## polar orthorhombic ZrO2 (space group Pca2₁), (001) film, biaxial in-plane strain of 0%
G0W0@r²SCAN on r²SCAN+rVV10 geometries results
remark: not checked against measurements
computed E_gap: 5.76 eV